Simulation summary

## full-Heusler YPd$_2$Sn, r2SCAN structure
HSE06 + Boltzmann transport with a constant mean free path results
remark: the same calculation in r2SCAN missed its lab check; the lattice has imaginary phonons at 295 K in one or more functionals
apparent carrier density from the size of the mean Hall coefficient at 295 K: 1.75 ×10²² cm⁻³
Hall mobility at 295 K per nm of mean free path: 2.52 cm²/(V s)

## the reaction CH3CH(CH3)N* → CH3C(CH3)N* + H* on Al-terminated θ-CuAl2(001)
r²SCAN+rVV10//rev-vdW-DF2 results
remark: the same calculation in rev-vdW-DF2 missed its lab check
activation barrier from the adsorbed reactant: 1.01 eV